First-principles data

crystal; case; theory; remark; reaction energy from the separated reactants to the adsorbed products [eV]
bare Mo(110) surface; "reaction Ru(tmm)(CO)3 → Ru(tmm)(CO)2* + CO* (Ru(tmm)(CO)3 = tricarbonyl(trimethylenemethane)ruthenium) at a full inhibitor layer of aniline (bound by aniline → C6H6N* + ½ H2; 2.6 per nm²), less one molecule per cell,, 1.54 nm² cell"; optB88-vdW//r2SCAN+rVV10; not checked against measurements; -3.36